Calculations on MgTi2C (space group P63/mmc) with DFT-PBEsol yield a density of 3.62 g/cm³, an energy above the convex hull of competing phases of 31 meV per atom and a N(EF) of 0.76 per eV per atom.
Calculations on Al2TaN3 (space group P3m1) with DFT-r2SCAN yield a computed band gap of 0.76 eV.